{"compound": "Ca4Ag3Al", "space_group": "Pmm2", "method": "r²SCAN", "absorption of a small sphere in water (400 to 700 nm) [μm²/μm³]": 42, "absorption of a small sphere in water (700 to 1350 nm) [μm²/μm³]": 5.2}